formula	symmetry	system	theory	remark	result
non-crystalline In–Ga–Zn oxide with [In]:[Ga]:[Zn] = 1:1:4	-	Zn atom (neighbours O at 1.94, 2.00, 2.09 and 2.20 Å; H at 1.81 Å; nearest metal Zn at 2.82 Å; 1.81 Å from the defect) at interstitial H (charge -1; as H on metal; nearest metals Zn at 1.8 Å, Ga at 1.8 Å, Zn at 2.2 Å, Zn at 2.5 Å and Zn at 2.7 Å)	LAK on r2SCAN geometries	such values missed their lab check; a learned potential made the glass; usually not the lowest form at this charge	electric quadrupole interaction constant C_Q(⁶⁷Zn) 25.7 MHz; electric-field-gradient (EFG) asymmetry η 0.53
gas-phase reaction Mg(Me-amd)2 + H2O → Mg(OH)(Me-amd) + HMe-amd	-	Me-amd: N,N'-dimethylacetamidinato	ωB97M-V//PBE0-D3(BJ)	not checked against measurements; the saddle lies below the separated products; the reactants first form a complex; the barrier from the reactants' complex may be much higher	Gibbs free energy of activation at 298 K and 1 bar (one step, relative to separated reactants) 1 kJ/mol; Gibbs free energy of activation at 500 K and 1 bar (one step, relative to separated reactants) 31 kJ/mol; Gibbs free energy of activation at 700 K and 1 bar (one step, relative to separated reactants) 61 kJ/mol
(2×2)-O/Ru(0001), 0.25 ML in hcp hollow sites	-	band of the symmetric Ru-O stretch of O bonded to Al and three Ru (one mode per cell) at the reacting site after the step AlMe3 → AlMe2* + Me*, 1.0 nm² cell	rev-vdW-DF2	the product may have lower forms	d_avg of the bonds involved in the stretching mode 2.123 Å
gaseous PH(tBu)	-	name: (tert-butyl)hydridophosphorus	binary-encounter-Bethe (BEB) theory on Hartree-Fock orbitals with an ωB97M-V threshold	this method missed its lab check	maximum total electron-impact ionization cross section 14.6 Å²
C vacancy near the interface of SiO2 on the polar faces of 4H-SiC (model 3)	-	3.2 Å into the 4H-SiC from interface 2, the C face, (000-1), of 4H-SiC against SiO2, at a site bonded to 4 Si	DFT (r2SCAN)	one site in one model; includes a wider rearrangement of the stack; the carrier is trapped on other atoms nearby; involves a charge that breaks a bond of the interface's own; the same calculation in HSE06 missed its lab check	thermodynamic charge-state transition energy (0/-2) measured from the valence band top of 4H-SiC 2.22 eV
decomposition of surface-bound SiClF2 to surface-bound SiF2 and Cl on Si-terminated ZrSi2(021) (c < a < b)	-	-	RPBE//rev-vdW-DF2	not checked against measurements	ΔE_rxn (species adsorbed separately) -0.53 eV
monoclinic ZrO2	P21/c	As on O's site, on the O site with 4 Zr neighbours at a mean 2.21 Å, net spin 0 μB at charge +3 and 1 μB at charge +2, in a metastable form at charge +2	hybrid DFT (HSE06)	it has rearranged away from the named sites; one charge is never the lowest (negative U); from an extrapolated curve; such barriers missed their lab check, and real ones can be far lower	classical electron capture barrier at charge +3 from the configuration coordinate diagram 0.01 eV; electron capture barrier from Marcus theory (initial charge state +3) 0.00 eV
Rh(CH2CHCH2)(CO)2(ads) on NH-precovered Rh(211) with a NH areal density of 7.5 × 10^14 cm⁻²	-	1.07 nm² cell	RPBE//rev-vdW-DF2	the same calculation in rev-vdW-DF2 missed its lab check on clean surfaces; the layer rearranges into a higher form than its reference, and a lower one may exist	E_ads (negative if bound) -0.01 eV; change in adsorption energy relative to the clean surface (positive = weaker binding) 2.29 eV
tetragonal HfO4Si	I4_1/amd, tetragonal	complex formed by a silicon-on-hafnium antisite defect and a hafnium-site vacancy, charge -1, spin 1/2, about C1 symmetry, nucleus: Hf with 8 O at 2.10 to 2.26 Å, 4.55 Å from the atom with the most spin	hybrid DFT (HSE06)	-	local spin population from Voronoi analysis -0.001 electrons
corundum (Al2O3)	-	substitutional lithium on the aluminum site, net spin 2 μB at charge +2 and 1 μB at charge +1	HISS + one-dimensional multiphonon theory with HSE06 coupling	such values missed their lab check badly, and real capture can be far faster	direct multiphonon-emission cross section for valence-band hole capture at 300 K, q = +1 2.2e-19 cm²
F-covered α-quartz SiO2(0001) at 9.7 F nm⁻²	-	etch step (*O)2SiF2 + Cl2(g) → (*O)SiClF2 + *OCl (Cl2 breaking the Si-O back bond), 1.44 nm² cell	r2SCAN+rVV10	-	ZPVE correction to the activation barrier from the adsorbed state -0.01 eV; ZPE correction to the transition-state energy (vs. separated reactants) 0.00 eV; change in zero-point energy on adsorption, before reaction 0.02 eV; zero-point contribution to the reaction energy, referenced to the separated reactants and taken to the product 0.01 eV
reaction Ru(C6H6)(chd)* → Ru(chd)* + C6H6* on Al-terminated RuAl(100) precovered with 1.2 chd per nm²	-	1.61 nm² cell, chd: 1,3-cyclohexadiene	r2SCAN+rVV10//rev-vdW-DF2	the same calculation in rev-vdW-DF2 missed its lab check on clean surfaces' barriers; DFT didn't follow the whole path; the clean surface's value is doubtful; it binds differently on the clean surface	ETS(covered) − ETS(clean), both relative to the gas phase -0.38 eV